Computed values

Task: estimate the SG4 result for V_Ca⁰ in Ca2IrCuN in #123 (30-atom host supercell).
Answer: mean density of states in a window of roughly ±0.4 eV centred on E_F 0.396 states/eV per atom

Task: estimate the PBEsol result for the (100) surface of MoCoNi2Si5 in I-4m2 (7.5 Å film).
Answer: surface energy γ 1.90 J/m²

Task: estimate the r2SCAN+rVV10 result for Cr_W in WMoSTe3 in #8 (1 out of 4).
Answer: lattice parameter a 6.874 Å, unit-cell parameter b 27.80 Å, lattice parameter c 3.438 Å, mean distance between the dopant and its 6 nearest neighbours 2.631 Å and volumetric strain based on volume per atom -0.670 %

Q: What does HSE06 give for Sr2AuP in #160?
A: The G_VRH is 15.59 GPa, the polycrystalline Young's modulus (Hill) is 39.85 GPa, the elastic constant C11 is 57.78 GPa, the elastic constant C12 is 21.86 GPa, the elastic constant C13 is 16.54 GPa and the elastic constant C33 is 46.91 GPa.

Task: estimate the MS-B86bl result for the (10-11) surface of hcp Ru in P63/mmc (10.2 Å film).
Answer: mean density of states in a window of roughly ±0.2 eV centred on E_F 1.024 states/eV per atom

Q: What does HSE06 give for a (100)-oriented VAlO3 surface in #11 (film thickness 14.7 Å) (remark: not the ground state)?
A: The average nearest-neighbor distance is 1.828 Å, the vertical distance between the film's topmost and bottommost nuclei is 13.91 Å and the minimum nearest-neighbour distance is 1.724 Å.

Q: What does AK13 give for Cd_Pb⁰ (site 6 of 6) in Pb6Cd2SeTe7 in #6 (32-atom host supercell)?
A: The theoretical max. energy gap near E_F is 0.950 eV and the theoretical gap between the highest occupied and lowest unoccupied levels is 0.950 eV.

Q: What does r2SCAN give for the (010) surface of IrRhAl4 in C2/m (3.6 Å film)?
A: The surface energy γ is 1.89 J/m².

Q: What does r2SCAN+D3(BJ)-ATM give for a (100)-oriented YPd2Ga surface in #62 (film thickness 10.9 Å)?
A: The mean density of states in a window of roughly ±0.2 eV centred on E_F is 0.576 states/eV per atom.

Task: estimate the HSE06 result for NbV2Mo in P4/mmm (remark: doubtful: it includes the strain energy of another functional's geometry).
Answer: formation enthalpy -0.03 eV/atom

Task: estimate the r2SCAN result for a (311)-oriented L12 VRh3 surface (film thickness 6.8 Å).
Answer: work function φ 4.46 eV

Task: estimate the PBEsol result for Sc3SbSe2 in C2/c.
Answer: bulk modulus B_0 82 GPa